DFT results

the RPA on formation and cohesion (on r²SCAN's orbitals) run on Ga3PtZr4 in Imm2 finished: cohesive energy by the RPA = 5.45 eV per atom